Simulation summary

According to transition-state theory on r2SCAN+rVV10 (no better than guessing on published processes), the initial uptake of HfI4 after the inhibitor (dimethylamino)trimethylsilane (100 Pa; a layer with a one-molecule gap in each cell wherever it stays) on Ru(0001) (clean) vs. a-HfO<sub>2</sub> (6.7 OH nm⁻²) (precursor at 10 Pa) (remark: this method missed its lab check on sticking probabilities; first steps on ideal surfaces, not a film's selectivity; one patch of a glass that a learned potential made; this approach missed its lab check on selectivity; uptake on HfO2 is rough; uptake on Ru(0001) may be too high) has a log10 uptake rate on Ru(0001) minus log10 uptake rate on HfO<sub>2</sub> at 150 °C of 0.7 and a log10 uptake rate on Ru(0001) minus log10 uptake rate on HfO<sub>2</sub> at 250 °C of 1.6.